Simulation summary

RuIr2 in I4/mmm; HSE06; electronic density of states near the Fermi level (within about 0.2 eV) 0.643 states/eV per atom; average electron speed at the Fermi level 8.149 10⁵ m/s
Ba2SrCu6Al3 in C2/m; LDA (remark: doubtful: the k-mesh, or the interpolation on it, may be too coarse); electronic density of states near the Fermi level (within about 0.4 eV) 0.588 states/eV per atom